DFT results

GaInAgLiS4 in C2
functional: PBEsol
lattice constant a: 8.070 angstrom
lattice constant b: 10.79 angstrom
lattice parameter c: 5.707 angstrom
crystallographic density Dx: 4.042 g/cm^3
average nearest-neighbour interatomic distance: 2.366 angstrom
mean Ag–neighbor distance (4 nearest neighbors): 2.499 angstrom

Zr3Ba4O10 in I4/mmm, O-site Br (BrO) (site 3 of 4), substituted fraction x = 1/20
functional: MACE-MPA-0 (machine-learned potential)
substitutional energy: 3.01 eV

zinc silicate-II, B substitutional on Zn, sublattice concentration 1/12
functional: HSE06
remark: doubtful: it includes the strain energy of another functional's geometry
substitutional energy: 1.95 eV

Ni3Sr2 in P-3m1, (10-10) face, 7.0 Å slab
functional: HSE03
net spin moment: 0.41 μB per atom

RhSrBaGe in R3m, (11-20) face, 4.3 Å slab
functional: r2SCAN
average nearest-neighbour interatomic distance: 2.680 angstrom
z_max − z_min of the slab's atomic positions: 2.717 angstrom
smallest interatomic separation: 2.374 angstrom

KIrS2 in P-3m1
functional: r2SCAN
cell volume per atom: 20.3 A^3/atom

AlGa5AsSb5 in Pm, neutral interstitial F atom (F_i), 24-atom supercell
functional: r²SCAN+D3(BJ)
remark: doubtful: the moment doesn't fit the electron count, so bands are partly filled on this k-mesh
calculated highest occupied to lowest unoccupied eigenvalue gap: 0.000 eV

NiB (nickel monoboride) in Cmcm, B-site Br (BrB), substituted fraction x = 1/12
functional: r2SCAN
lattice constant a: 3.045 angstrom
lattice constant b: 7.469 angstrom
lattice parameter c: 3.055 angstrom
average distance from the dopant site to its 2 nearest neighbors: 2.292 angstrom
relative change in volume per atom: 9.992 %

Cd3ZnS3Te in P1, neutral Te vacancy (next to 2 Cd and 2 Zn), 32-atom cell
functional: r2SCAN
mean radial displacement of the defect's first coordination shell (positive outward): -0.127 angstrom
largest displacement magnitude among host-lattice atoms: 0.853 angstrom

CuCo2Hf3 in P4/mmm
functional: HSE06
calculated energy gap: 0.00 eV

SrBaSbI in R3m
functional: LDA
mh* (harmonic average over directions): 0.475 mₑ

LaPtBi (lanthanum platinum bismuthide) in P6_3mc
functional: v2-sregTM
DOS within ~0.2 eV of EF: 0.274 states/eV per atom

Nb5Si3 (pentaniobium trisilicide) in P6_3/mcm, Si-site Pb (PbSi), substituted fraction x = 1/12
functional: r²SCAN-L
remark: doubtful: the average over energy may be far from the value at the Fermi level itself, and can even change the other way
DOS within ~0.4 eV of EF: 0.597 states/eV per atom

W2Ta in C2/m, (001) face, 18.2 Å slab
functional: EAM (force field)
surface formation energy: 2.67 J/m2

SiO2 (silicon dioxide) in P2_12_12_1, Si-site Te (TeSi) (site 1 of 2), substituted fraction x = 1/8
functional: HSE06
substitutional energy: 7.42 eV

HfTi2VSe8 in P2/m, sheet, 1 layer
functional: r2SCAN
DOS within ~0.2 eV of EF: 0.249 states/eV per atom
spin polarization ratio near the Fermi energy: 67.22 %
maximum local spin moment: 1.394 Bohr magnetons